{"compound": "GaGeS", "space_group": "R-3m", "method": "HSE06 with spin–orbit coupling", "intrinsic σ/τ along the a axis at 600 K [×10¹⁸ per Ω m s]": 0.0063, "intrinsic σ/τ along the a axis at 900 K [×10¹⁸ per Ω m s]": 0.090, "undoped conductivity σ along lattice vector c divided by scattering time τ at 600 K [×10¹⁸ per Ω m s]": 0.0028, "undoped conductivity σ along lattice vector c divided by scattering time τ at 900 K [×10¹⁸ per Ω m s]": 0.038}
{"compound": "ZrV2Se4", "space_group": "Cm", "method": "DFT-r2SCAN", "remark": "without LO-TO splitting", "maximum zone-center phonon frequency (no LO-TO splitting) [1/cm]": 272}
{"compound": "As2Te5", "space_group": "C2/m", "system": "at 600 K", "method": "r2SCAN+rVV10", "remark": "metallic, and in good metals electrons carry most of the heat; the lattice part leaves out scattering by electrons, so may be too high", "intragranular κ_lat along the a axis (grain size 100 nm) [W m⁻¹ K⁻¹]": 0.36, "grain-interior phonon thermal conductivity parallel to b at 100 nm grain size [W m⁻¹ K⁻¹]": 1.2, "grain-interior phonon thermal conductivity parallel to c at 100 nm grain size [W m⁻¹ K⁻¹]": 0.36}
{"compound": "CuIn3P2Te2", "space_group": "P-4m2", "system": "electrons", "method": "r2SCAN with spin–orbit coupling", "remark": "The undoped crystal's own electrons and holes change the coefficient by 10 μV/K or more up to 10¹⁸ per cm³ at 600 K and up to 10¹⁹ at 900 K, and the second set's often at heavier doping and lower temperature too. Those values hang on the gap, and on giving electrons and holes the same relaxation time. r2SCAN usually makes a gap too narrow. HSE06 gives these bands a gap of 0.66 eV", "thermopower at 900 K for a doping level of 1e+18 cm⁻³ [μV/K]": -144, "thermopower at 900 K for a doping level of 1e+19 cm⁻³ [μV/K]": -164, "thermopower at 900 K for a doping level of 1e+20 cm⁻³ [μV/K]": -135}
{"compound": "HgIn4P4S", "space_group": "R3m", "system": "electrons", "method": "HSE06 with spin–orbit coupling", "thermopower at 600 K for a doping level of 1e+18 cm⁻³ [μV/K]": -286, "thermopower at 600 K for a doping level of 1e+19 cm⁻³ [μV/K]": -120}
{"compound": "ZrTe5", "space_group": "Cmcm", "method": "r2SCAN+rVV10", "mean force-constant self-term for Zr [N/m]": 180, "mean force-constant self-term for Te [N/m]": 89}
{"compound": "GaTe", "space_group": "R3m", "system": "electrons", "method": "HSE06 with spin–orbit coupling", "thermopower at room temperature for a doping level of 1e+18 cm⁻³ [μV/K]": -435, "thermopower at room temperature for a doping level of 1e+19 cm⁻³ [μV/K]": -242, "thermopower at room temperature for a doping level of 1e+20 cm⁻³ [μV/K]": -84, "thermopower at room temperature for a doping level of 1e+21 cm⁻³ [μV/K]": -31}
{"compound": "Ba2MgZrS5", "space_group": "Cmc21", "method": "r2SCAN+rVV10 and r2SCAN", "maximum squared thickness-shear coupling factor [%]": 1.1, "largest thin-film piezoelectric coefficient e_31,f [C/m²]": 0.37, "maximum harvesting FOM (e_31,f)²/(ε_0ε_r) [GPa]": 1.1}
{"compound": "LaMg3Bi3", "space_group": "R-3", "system": "holes", "method": "r2SCAN with spin–orbit coupling", "remark": "The undoped crystal's own electrons and holes change the coefficient by 10 μV/K or more up to 10¹⁸ per cm³ at 600 K and up to 10¹⁹ at 900 K, and the second set's often at heavier doping and lower temperature too. Those values hang on the gap, and on giving electrons and holes the same relaxation time. r2SCAN usually makes a gap too narrow. HSE06 gives these bands a gap of 0.48 eV", "thermopower at 900 K for a doping level of 1e+18 cm⁻³ [μV/K]": 116, "thermopower at 900 K for a doping level of 1e+19 cm⁻³ [μV/K]": 246, "thermopower at 900 K for a doping level of 1e+20 cm⁻³ [μV/K]": 190, "thermopower at 900 K for a doping level of 1e+21 cm⁻³ [μV/K]": 60}
{"compound": "Eu2Mg3H10", "space_group": "C2/m", "method": "DFT-r2SCAN", "net magnetization [μ_B/atom]": 0.93}
{"compound": "NiAs-type CoSe", "method": "DFT-r2SCAN", "root-mean-square displacement of Co along one axis at 0 K [Å]": 0.045, "root-mean-square displacement of Se along one axis at 0 K [Å]": 0.042}
{"compound": "SrGaH5", "space_group": "Pnma", "method": "DFT-r2SCAN", "wavenumber ν̃ of the most intense IR line [1/cm]": 531, "I_IR of the strongest band [km/mol]": 1257, "sum of infrared (IR) band intensities [km/mol]": 9562, "highest longitudinal-optic (LO) polar mode frequency [1/cm]": 1933}
{"compound": "hexagonal BaAl2O4", "space_group": "P63", "method": "DFT-r2SCAN", "maximum Pockels coefficient r_max [pm/V]": 0.83, "max. electro-optic FOM (n³r) [pm/V]": 4.03, "highest n³r normalized by the relative permittivity in the field direction [pm/V]": 0.37}
{"compound": "ScCrS3", "space_group": "R-3", "system": "300 K", "method": "DFT-r2SCAN", "phonon frequency below which 50% of the heat is carried for a grain size of 100 nm [1/cm]": 97, "phonon frequency below which 90% of the heat is carried for a grain size of 100 nm [1/cm]": 223}
{"compound": "CuSbF6", "space_group": "Fm-3m", "method": "HSE06 with spin–orbit coupling", "S_undoped(300 K) with DOS scattering [μV/K]": -657, "S_undoped(600 K) with DOS scattering [μV/K]": -324, "S_undoped(900 K) with DOS scattering [μV/K]": -224}
{"compound": "Ba2LaWO6", "space_group": "C2/m", "method": "r2SCAN+U", "net magnetization [μ_B/atom]": 0.00}